crystal	space group	experimental value	theory	magnetization M [μ_B/atom]
CuFe2InSe4	I-42m, tetragonal	-	DFT (r2SCAN)	0.00
CsNpRuS3	P21/m	-	r2SCAN+rVV10	0.00
Li2NiSn(PO4)2	P21/m, monoclinic	-	r2SCAN+U	0.00
Fr2AgPbF6	Fm-3m, cubic	-	DFT (r2SCAN)	0.00
FeRh2Se4	Cm, monoclinic	-	DFT (r2SCAN)	0.00
KTlAgCl6	C2, monoclinic	-	r2SCAN+rVV10	0.00
CoPdCu	P4/nmm	-	DFT (r2SCAN)	0.72
TiTa5Sn2	P-4m2, tetragonal	-	DFT (r2SCAN)	0.00
neptunium sesquicarbide	I-43d, cubic	saturation moment per atom 0.32 μB (Pu2C3 type)	DFT (r2SCAN)	0.00
Zr5CoSn3	P63/mcm, hexagonal	-	DFT (r2SCAN)	0.09
Y2NpO6	P42/mnm	-	DFT (r2SCAN)	0.11
Tl2Cr2SnSe6	C2/m, monoclinic	-	r2SCAN+rVV10	0.00
BiGaRuO6	P42nm	-	DFT (r2SCAN)	0.00
KNaMnI4	P21/m, monoclinic	-	r2SCAN+U+rVV10	0.00
CeBePuN3	P21/m	-	DFT (r2SCAN)	0.83
V2TeSe3	P-6m2, hexagonal	-	r2SCAN+rVV10	0.00
Ni2V4O9	Cc	-	r2SCAN+U	0.13
Cu3Mn2O8	P-1, triclinic	-	r2SCAN+U	0.00
Mn2Co4Zn2C	I4/mmm	-	DFT (r2SCAN)	1.22
NbCo2Ru	P4/mmm	-	DFT (r2SCAN)	0.00
MgPtO2	Cmmm, orthorhombic	-	DFT (r2SCAN)	0.02
TiCu4Al	Cmmm	-	DFT (r2SCAN)	0.00
CrNi6Zn3	P21/m, monoclinic	-	DFT (r2SCAN)	0.00
CuFeV2O7	C2, monoclinic	-	r2SCAN+U	0.00
BaPa4O10	R-3m	-	DFT (r2SCAN)	0.13
RbNpMoO6	C2/m, monoclinic	-	DFT (r2SCAN)	0.22
Ti2Ni9Al	P4/mmm, tetragonal	-	DFT (r2SCAN)	0.04
NiRhPtZn	I-4m2	-	DFT (r2SCAN)	0.44
HfTiMn	Amm2, orthorhombic	-	DFT (r2SCAN)	0.08
Ca3CdN	Pm-3m	-	DFT (r2SCAN)	0.00
VIr3Al2	P4/mmm, tetragonal	-	DFT (r2SCAN)	0.00
TlCaMnCl5	C2/c, monoclinic	-	r2SCAN+U+rVV10	0.00